Calculated properties

Q: What does DFT (r2SCAN) give for a substitutional carbon impurity next to a silicon vacancy in silicon (charge state -2) (remark: such values missed their lab check; the ground state's spin is unsure; one k-point can split like atoms by about 0.3 eV; the frozen core may make Si's shifts 10 to 20% too large)?
A: The average change in silicon 2p binding energy from its perfect-crystal value for 3 atoms 2.5 Å from the defect center (initial-state approximation) is -0.34 eV, the initial-state Si 2p core-level shift ΔEB with respect to the perfect crystal for the atom at 2.7 Å from the defect centre is 0.26 eV, the initial-state Si 2p core-level binding-energy shift relative to the perfect crystal (single atom 3.0 Å from the defect center, lower value of the 2 inequivalent sites at that distance) is -0.78 eV, the Si 2p BE(defective) − BE(pristine), initial state only, single atom, higher-valued of 2 kinds of site at 3.0 Å from the defect centre is -0.44 eV, the average initial-state Si 2p core-level shift (CLS, binding-energy scale) from pristine bulk for 2 atoms in the shell 3.8 Å from the defect center, lower in value of the shell's 2 environments is -0.51 eV and the Si 2p BE(defective) − BE(pristine), initial state only, single atom, higher-valued of 2 kinds of site at 3.8 Å from the defect centre is -0.39 eV.

Q: What does LAK on r²SCAN geometries give for a Ga atom (bonded to 5 O; 3.57 Å from the defect) at interstitial H (charge -1; as a hydroxyl; nearest metals Ga at 2.2 Å, Zn at 2.2 Å, Ga at 2.5 Å, Zn at 2.6 Å and In at 3.1 Å) in amorphous In-Ga-Zn-O (In:Ga:Zn = 4:2:3) (remark: such values missed their lab check; a learned potential made the glass; metals trap two of the electrons, and in HSE06 such forms are almost never as stable as charge +1; includes a lasting rearrangement of the glass)?
A: The ⁷¹Ga C_Q is -11.4 MHz.

Task: estimate the transition-state theory with Eckart tunneling on PW6B95-D3(BJ)//ωB97X-D3(BJ) result for the gas-phase ligand exchange RhCp(CO)2 + AlH3 → RhH(CO)2 + AlH2Cp (remark: not checked against measurements; in ωB97M-V at 300 °C it's limited by the products' separation, so only an upper bound; part of the path wasn't followed, so the barrier may be higher; overstated, as the saddle lies below the reactants).
Answer: decadic logarithm of the reaction rate constant in cm³ per molecule per second at 100 °C in the high-pressure limit -18.7, decadic logarithm of the reaction rate constant in cm³ per molecule per second at 200 °C in the high-pressure limit -16.2, decadic logarithm of the reaction rate constant in cm³ per molecule per second at 300 °C in the high-pressure limit -14.8 and decadic logarithm of the reaction rate constant in cm³ per molecule per second at 400 °C in the high-pressure limit -14.4

Q: What does scalar-relativistic r²SCAN give for an isolated neutral Co–Bi atom pair (lowest-energy state found, classical scattering from the repulsive branch, as a function of c.m. collision energy) (remark: not checked against measurements)?
A: The cross section for momentum transfer at an energy of 100 eV is 4.76 Å², the cross section for momentum transfer at an energy of 300 eV is 3.05 Å², the cross section for momentum transfer at an energy of 1000 eV is 1.70 Å² and the cross section for momentum transfer at an energy of 3000 eV is 0.939 Å².